DFT results

formula; space group; system; theory; static dielectric constant κ
orthorhombic GeTiO4; No. 65; in the unit cell of GeSiO4; PBE; 30.0
Ruddlesden-Popper barium orthostannate; No. 139; -1.5% equibiaxial strain in (110); PBEsol; 19.0